Computed values

Tl6Se2IBr (space group Pmn21) was studied in DD-r²SCANH with spin-orbit coupling, where its calculated bandgap energy equals 1.26 eV.